Relaxed structures from a DFT study of SiHI3 adsorbed on Si-terminated HfSi(210) (axes b < c < a)

They can include metastable forms and reference structures, such as a clean host or a free molecule. Learned potentials proposed many of the starting structures, and made any amorphous part.

A slab (HHf24I3Si25), relaxed in rev-vdW-DF2 with the first 20 atoms held:
53
Lattice="11.48 0 0 -4.7718 9.3161 0 0 0 22.5" pbc="T T F"
Si 0.788 1.233 6
Si 4.815 4.577 6
Si -1.598 5.891 6
Si 2.429 9.235 6
Hf 9.566 1.217 6.156
Hf 3.223 2.393 6.156
Hf 7.18 5.875 6.156
Hf 0.837 7.051 6.156
Hf 6.514 2.595 6.669
Hf 0.172 3.771 6.669
Hf 4.129 7.253 6.669
Hf -2.214 8.428 6.669
Si 4.923 0.411 6.825
Si 8.95 3.754 6.825
Si 2.537 5.069 6.825
Si 6.564 8.412 6.825
Si 2.329 3.303 8.543
Si 7.395 4.618 8.543
Si -0.057 7.961 8.543
Si 5.009 9.276 8.543
Hf 0.755 1.102 8.732
Hf 4.689 4.615 8.748
Hf -1.648 5.776 8.757
Hf 2.309 9.259 8.756
Hf 9.171 2.489 9.21
Hf 1.65 6 9.231
Hf 4.031 1.334 9.26
Si 0.078 3.77 9.322
Hf 6.798 7.142 9.252
Si 6.454 2.517 9.368
Si 4.077 7.166 9.401
Si -2.304 8.434 9.399
Si -0.21 2.079 11.138
Hf 2.207 3.317 11.205
Si 4.969 3.308 11.241
Hf 7.393 4.54 11.175
Hf -0.119 7.977 11.187
Hf 4.996 9.177 11.184
Si 2.59 7.955 11.349
Si -2.528 6.752 11.369
Hf -0.792 4.746 11.616
Hf 1.563 0.132 11.733
Hf 6.826 1.229 11.682
Hf 4.369 5.831 11.77
Si 9.104 2.565 12.022
Si 1.585 5.857 12.028
Si 4.079 1.152 12.121
Si 6.666 7.204 12.067
I 1.336 2.146 14.013
Si 4.271 2.061 14.353
I 6.847 1.368 14.625
I 4.524 4.687 14.601
H 3.91 1.587 15.734

A slab (HHf24I3Si25), relaxed in rev-vdW-DF2 with the first 20 atoms held:
53
Lattice="11.48 0 0 -4.7718 9.3161 0 0 0 22.5" pbc="T T F"
Si 0.788 1.233 6
Si 4.815 4.577 6
Si -1.598 5.891 6
Si 2.429 9.235 6
Hf 9.566 1.217 6.156
Hf 3.223 2.393 6.156
Hf 7.18 5.875 6.156
Hf 0.837 7.051 6.156
Hf 6.514 2.595 6.669
Hf 0.172 3.771 6.669
Hf 4.129 7.253 6.669
Hf -2.214 8.428 6.669
Si 4.923 0.411 6.825
Si 8.95 3.754 6.825
Si 2.537 5.069 6.825
Si 6.564 8.412 6.825
Si 2.329 3.303 8.543
Si 7.395 4.618 8.543
Si -0.057 7.961 8.543
Si 5.009 9.276 8.543
Hf 0.745 1.105 8.747
Hf 2.301 9.274 8.747
Hf 4.693 4.614 8.755
Hf -1.645 5.765 8.754
Hf 4.028 1.336 9.248
Hf 9.18 2.482 9.227
Hf 1.645 6 9.232
Hf 6.795 7.141 9.232
Si 0.081 3.762 9.337
Si 6.45 2.524 9.381
Si 4.067 7.185 9.351
Si -2.303 8.426 9.393
Hf 2.254 3.345 11.16
Hf 7.383 4.537 11.176
Hf 5.001 9.188 11.174
Si -0.143 2.092 11.279
Si 4.968 3.331 11.348
Si -2.546 6.742 11.323
Hf -0.143 7.989 11.273
Si 2.575 7.988 11.337
Hf -0.784 4.754 11.615
Hf 4.352 5.895 11.613
Hf 6.808 1.265 11.714
Hf 1.529 0.088 11.759
Si 9.107 2.566 12.027
Si 1.643 5.813 12.008
Si 6.641 7.161 12.025
Si 3.985 1.233 12.13
I -0.161 7.692 14.359
Si 4.142 0.911 14.515
I 1.265 0.431 14.59
I 6.803 1.521 14.618
H 3.918 1.506 15.883

A slab (HHf24I3Si25), relaxed in rev-vdW-DF2 with the first 20 atoms held:
53
Lattice="11.48 0 0 -4.7718 9.3161 0 0 0 22.5" pbc="T T F"
Si 0.788 1.233 6
Si 4.815 4.577 6
Si -1.598 5.891 6
Si 2.429 9.235 6
Hf 9.566 1.217 6.156
Hf 3.223 2.393 6.156
Hf 7.18 5.875 6.156
Hf 0.837 7.051 6.156
Hf 6.514 2.595 6.669
Hf 0.172 3.771 6.669
Hf 4.129 7.253 6.669
Hf -2.214 8.428 6.669
Si 4.923 0.411 6.825
Si 8.95 3.754 6.825
Si 2.537 5.069 6.825
Si 6.564 8.412 6.825
Si 2.329 3.303 8.543
Si 7.395 4.618 8.543
Si -0.057 7.961 8.543
Si 5.009 9.276 8.543
Hf 4.699 4.613 8.74
Hf -1.64 5.767 8.743
Hf 2.313 9.27 8.746
Hf 0.74 1.118 8.763
Hf 4.029 1.345 9.219
Hf 1.642 6.009 9.204
Hf 6.8 7.141 9.239
Hf 9.183 2.49 9.253
Si -2.309 8.424 9.338
Si 6.463 2.52 9.399
Si 0.08 3.775 9.387
Si 4.087 7.176 9.403
Hf 2.269 3.359 11.172
Hf 7.412 4.516 11.234
Hf -0.123 8.027 11.168
Hf 5.043 9.179 11.185
Si 4.964 3.326 11.293
Si -2.514 6.753 11.286
Si 2.604 7.998 11.316
Si -0.084 2.092 11.355
Hf 1.605 0.083 11.62
Hf 6.716 1.226 11.791
Hf -0.767 4.793 11.768
Hf 4.37 5.884 11.864
Si 3.945 1.24 12.006
Si 9.108 2.443 11.998
Si 1.624 5.914 11.958
Si 6.715 7.218 12.022
H 7.485 4.566 13.332
Si 8.436 3.475 14.023
I 6.42 1.286 14.588
I -0.884 5.289 14.566
I 4.298 5.555 14.604

A slab (HHf24I3Si25), relaxed in rev-vdW-DF2 with the first 20 atoms held:
53
Lattice="11.48 0 0 -4.7718 9.3161 0 0 0 22.5" pbc="T T F"
Si 0.788 1.233 6
Si 4.815 4.577 6
Si -1.598 5.891 6
Si 2.429 9.235 6
Hf 9.566 1.217 6.156
Hf 3.223 2.393 6.156
Hf 7.18 5.875 6.156
Hf 0.837 7.051 6.156
Hf 6.514 2.595 6.669
Hf 0.172 3.771 6.669
Hf 4.129 7.253 6.669
Hf -2.214 8.428 6.669
Si 4.923 0.411 6.825
Si 8.95 3.754 6.825
Si 2.537 5.069 6.825
Si 6.564 8.412 6.825
Si 2.329 3.303 8.543
Si 7.395 4.618 8.543
Si -0.057 7.961 8.543
Si 5.009 9.276 8.543
Hf 4.693 4.614 8.739
Hf 2.31 9.278 8.737
Hf 0.731 1.119 8.76
Hf -1.657 5.773 8.766
Hf 4.037 1.337 9.224
Hf 9.185 2.484 9.24
Hf 1.641 5.982 9.213
Hf 6.803 7.139 9.216
Si 0.066 3.765 9.346
Si -2.316 8.43 9.339
Si 6.468 2.528 9.398
Si 4.086 7.173 9.378
Hf 2.238 3.345 11.174
Si 4.926 3.292 11.221
Hf 7.333 4.562 11.247
Si 2.517 7.915 11.169
Hf -0.161 8.002 11.178
Hf 4.937 9.209 11.258
Si -0.151 2.098 11.383
Si -2.532 6.755 11.383
Hf 1.618 0.125 11.613
Hf -0.781 4.775 11.62
Hf 6.768 1.204 11.773
Hf 4.379 5.886 11.752
Si 6.685 7.344 11.922
Si 9.059 2.66 11.987
Si 4.001 1.213 12.06
Si 1.62 5.869 12.067
I 3.719 9.042 14.007
I 6.005 4.972 14.123
Si 6.56 2.259 14.263
H 7.678 2.666 15.182
I 4.892 1.387 15.932

A slab (HHf24I3Si25), relaxed in rev-vdW-DF2 with the first 20 atoms held:
53
Lattice="11.48 0 0 -4.7718 9.3161 0 0 0 22.5" pbc="T T F"
Si 0.788 1.233 6
Si 4.815 4.577 6
Si -1.598 5.891 6
Si 2.429 9.235 6
Hf 9.566 1.217 6.156
Hf 3.223 2.393 6.156
Hf 7.18 5.875 6.156
Hf 0.837 7.051 6.156
Hf 6.514 2.595 6.669
Hf 0.172 3.771 6.669
Hf 4.129 7.253 6.669
Hf -2.214 8.428 6.669
Si 4.923 0.411 6.825
Si 8.95 3.754 6.825
Si 2.537 5.069 6.825
Si 6.564 8.412 6.825
Si 2.329 3.303 8.543
Si 7.395 4.618 8.543
Si -0.057 7.961 8.543
Si 5.009 9.276 8.543
Hf 4.693 4.616 8.733
Hf 2.304 9.275 8.734
Hf 0.737 1.109 8.76
Hf -1.649 5.773 8.762
Hf 4.019 1.344 9.189
Hf 1.631 5.999 9.178
Hf 9.18 2.483 9.257
Si 0.071 3.758 9.348
Hf 6.797 7.147 9.257
Si 6.461 2.507 9.368
Si 4.079 7.161 9.371
Si -2.313 8.428 9.387
Si 4.998 3.313 11.2
Hf 2.242 3.389 11.201
Hf 7.401 4.53 11.193
Si 2.622 7.949 11.198
Hf -0.127 8.032 11.228
Hf 5.01 9.185 11.19
Si -0.138 2.086 11.358
Si -2.533 6.752 11.366
Hf -0.828 4.737 11.618
Hf 1.551 0.071 11.735
Hf 6.762 1.185 11.682
Hf 4.317 5.838 11.71
Si 1.529 5.92 11.898
Si 3.954 1.277 11.975
Si 9.037 2.523 12.08
Si 6.619 7.159 12.075
I 3.19 4.224 14.149
I 1.082 8.781 14.118
Si 4.021 1.564 14.382
I 1.744 0.331 14.713
H 4.518 1.789 15.791
